- Cu2Zn3 (space group Fdd2): optB88-vdW average volume per atom 13.1 Å³/atom
- S<sub>8</sub>Sn<sub>3</sub>Ta (space group P-3m1, No. 164), sulfur-site arsenic (As<sub>S</sub>) (site 4 of 4), 1 of 24 replaced: PET-MAD-S 1.6 (machine-learned potential) (remark: doubtful: it includes the strain energy of another functional's geometry) substitution energy 2.29 eV
- N<sub>6</sub>NbTi<sub>3</sub>Zr<sub>2</sub> (space group P3m1, No. 156): r²SCAN a-axis lattice constant 3.098 Å, cell length c 15.23 Å
- BeCu (space group Pm-3m, No. 221), (110) slab, 20.7 Å thin film: LDA (remark: doubtful: it includes the strain energy of another functional's geometry) surface energy per unit area 2.19 J/m2
- YGa6AlN8 (space group P-42m), neutral N vacancy (next to 3 Ga and 1 Y), 32-atom cell: HSE computed widest band gap in the vicinity of the Fermi level 1.409 eV, computed occupied-unoccupied gap 0.000 eV
- Pd2Au (space group I4/mmm), neutral Au-on-Pd antisite, 27-atom cell: LDA density of states within about 0.4 eV of the Fermi energy 1.198 states/eV per atom
- KCuSe (space group P63/mmc), neutral K interstitial, 24-atom cell, from the pure elements: HSE (remark: doubtful: it includes the strain energy of another functional's geometry) formation energy E<sub>f</sub> 3.44 eV
- FeHf<sub>2</sub>Mn<sub>3</sub> (space group R-3m, No. 166), neutral manganese antisite on the iron site (Mn<sub>Fe</sub>), cell size N<sub>atoms</sub> = 24: GGA-PBEsol spin polarization ratio near the Fermi energy 17.50 %, net spin magnetic moment per cell 12.77 μB, largest local spin magnetic moment μ<sub>spin</sub> 1.515 μB